DFT results

1. Y3C2 (40-1) surface [#12]: r²SCAN vacuum work function 2.94 eV
2. CsLa3Eu2 (0001) surface [#164]: r²SCAN+rVV10 vacuum work function 2.19 eV
3. MnAg3Au2 [C2/m], (001) surface: r²SCAN vacuum work function 4.15 eV
4. SrIn2P2 [P63/mmc], (10-10) surface: r²SCAN+rVV10 vacuum work function 3.29 eV
5. Ta2C (tantalum hemicarbide) [#64], (010)-oriented surface: r²SCAN vacuum work function 4.41 eV
6. Zr2TaN3 [I4/mmm], (001) surface: r²SCAN vacuum work function 2.14 eV
7. Ba2ScGaSnO3 (101) surface [#129]: r²SCAN vacuum work function 2.84 eV
8. RhSn (11-21) surface [#191]: r²SCAN vacuum work function 4.53 eV
9. Mo3Sb [Pm-3n], (110) surface: PBEsol vacuum work function 4.41 eV
10. Ca2Ti4O7 [I4/mmm], (110) surface: r²SCAN vacuum work function 3.02 eV
11. Y5Cu4Bi3 (01-14) surface [#164]: r²SCAN vacuum work function 3.63 eV
12. SiB6CP6 (11-20) surface [#160]: r²SCAN+rVV10 vacuum work function 5.37 eV
13. ZrW2B3 (113) surface [#63]: r²SCAN vacuum work function 4.27 eV
14. RuSi2 (10-1) surface [#12]: r²SCAN vacuum work function 4.72 eV
15. La2Ni2Se (0001) surface [#194]: r²SCAN vacuum work function 4.55 eV
16. tetragonal spinel CuRh2O4 (101) surface: r²SCAN vacuum work function 5.12 eV
17. Rh5Bi8 (100) surface [#2]: r²SCAN+rVV10 vacuum work function 4.09 eV
18. Ni5PtZn2 (100) surface [#139]: r²SCAN vacuum work function 4.53 eV
19. CoFeN (110) surface [#99]: r²SCAN vacuum work function 4.21 eV
20. Ta5WCrC5 (100) surface [#65]: r²SCAN vacuum work function 4.02 eV
21. Fe8Ga (110) surface [#12]: r²SCAN vacuum work function 4.40 eV
22. Y2Ni2S [R-3m], (0001) surface: PBEsol vacuum work function 4.54 eV
23. HfZr2C3 [P-3m1], (10-12) surface: r²SCAN vacuum work function 4.08 eV
24. NaW3Si6 (001) surface [#123]: r²SCAN+rVV10 vacuum work function 2.70 eV